Computed values

## As2GaIn2P (Imm2, orthorhombic)
r²SCAN results
volume: 26 Å³ per atom

## AsBaH (R3m, rhombohedral)
PET-MAD-S 1.6 (machine-learned potential) results
volume: 26 Å³ per atom